According to DD-r2SCAN, Ni_Si in 3C-SiC (net spin 2 μB at charge 0 and 3 μB at charge -1) (remark: such barriers missed their lab check, and real ones can be far lower) has a classical capture barrier from the configuration-coordinate curves (electron capture at charge 0) of 1.34 eV, a Marcus capture barrier (electron capture at charge 0) of 1.52 eV and a Marcus capture barrier (hole capture at charge -1) of 0.58 eV.

At the LAK + Boltzmann transport with a constant mean free path level, Ru3Al2B2 (space group Cmmm) (r2SCAN structure, axes c < a < b) (remark: the same calculation in r2SCAN missed its lab check) shows an apparent carrier density from the size of the mean Hall coefficient at 295 K of 23.8 ×10²² cm⁻³ and a Hall mobility at 295 K per nm of mean free path of 0.176 cm²/(V s).

At the r2SCAN-D4//ωB97X-D3(BJ) level, the gas-phase dissociative electron attachment e⁻ + MoOCl(OMe) → MoCl(OMe)⁻ + O (remark: not checked against measurements) shows a thermochemical threshold energy at 0 K of 5.42 eV.

According to HISS, N vacancy close to the Si(001)/Si₂N₂O interface (4.6 Å into the amorphous Si2N2O from interface 2, at a site bonded to 3 Si) (remark: one site in one model; one charge is only metastable; the same calculation in HSE06 missed its lab check) has a transition level above valence band of Si (+1/0) of 2.08 eV and a transition level above valence band of Si (+1/-1) of 1.61 eV.

According to r2SCAN+rVV10//rev-vdW-DF2, the reaction CoCp(CO)2* → CoCp(CO)* + CO* on Al/Co-terminated CoAl(110) (remark: this method puts whole depositions too far uphill; the program warned about an electronic state; the slab's lower magnetic state isn't used) has a reaction energy (each species adsorbed separately) of -0.96 eV.

According to LAK ΔSCF on r2SCAN geometries, low-density amorphous InGaZnO₄ (4.75 g/cm³) (defect-free, quenched sample 6) (remark: such values missed their lab check; a learned potential made the glass) has a change in the mean binding-energy difference O 1s less In 3d (relative to crystalline In2O3) of 0.07 eV, a change in the mean binding-energy difference O 1s less Ga 2p (relative to crystalline β-Ga2O3) of -0.26 eV and a change in the mean binding-energy difference O 1s less Zn 2p (relative to crystalline ZnO) of -0.24 eV.

At the r²SCAN level, Ti-doped wurtzite Al₀.₆₇Sc₀.₃₃N with Ti on 6.25% of cation sites and charge-compensating vacancies on 2.08% of cation sites (stress-free, one quasi-random Al28Sc16Ti3N48 cell, uniform polarization reversal through the layered hexagonal structure) (remark: the same calculation in r2SCAN+rVV10 missed its lab check; real films switch at far lower fields) shows an intrinsic coercive field from the path's steepest slope (forward) of 8.2 MV/cm and an intrinsic coercive field from the path's steepest slope (backward) of 7.7 MV/cm.

According to r2SCAN + transition-state theory, interstitial hydrogen in amorphous gallium zinc oxide (Ga:Zn = 1:1) (162-atom sample no. 8) (remark: a learned potential made the glass; the activation energy is too high, to judge by measurements) has a log10 of the defect's diffusivity in cm²/s (charge +1, at 100 °C) of -15.7, a log10 of the defect's diffusivity in cm²/s (charge +1, at 200 °C) of -12.8, a log10 of the defect's diffusivity in cm²/s (charge +1, at 300 °C) of -11.0 and a log10 of the defect's diffusivity in cm²/s (charge +1, at 400 °C) of -9.7.

According to transition-state theory on optB88-vdW//r2SCAN+rVV10, N,N-dimethylaniline adsorbed on OH-terminated amorphous SiO₂ (4.1 OH nm⁻²) (1.45 nm² cell, gas at 10 Pa) (remark: not checked against measurements; one patch of a glass that a learned potential made; the slab has a lower form) has a log10 of the equilibrium fractional coverage by the intact molecule, ignoring reactions (250 °C) of -1.7.

At the r2SCAN-D4//ωB97X-D3(BJ) level, the gas-phase protolysis Cu(acac)2 + HCOOH → Cu(HCOO)(acac) + Hacac (Hacac: acetylacetone (enol), acac: acetylacetonate) (remark: the same calculation in ωB97M-V missed its lab check on activation energies; the saddle lies below the separated products) shows an activation enthalpy at 298 K (from separated reactants, doublet path) of -5.5 kJ/mol.

According to PBEsol on rescaled r2SCAN geometries, the Cl–vacancy complex in Ta (space group Im3̄m, #229) (vacancies in equilibrium, under 1 bar each of HCl and H2, if no compound forms) (remark: not checked against measurements) has a log10 of the solubility in Cl atoms per host atom (100 °C) of -36.4, a log10 of the solubility in Cl atoms per host atom (400 °C) of -22.0 and a log10 of the solubility in Cl atoms per host atom (800 °C) of -15.2.

According to r2SCAN+rVV10, butanal adsorbed on amorphous Al2O3 with 7.2 OH per nm² (coverage 0.90 per nm², intact) (remark: one small patch, and a learned potential made the glass; the surface is metastable, as it has a lower form) has a net Bader charge on the adsorbate of 0.00 e and a vacuum level shift on adsorption of -0.87 eV.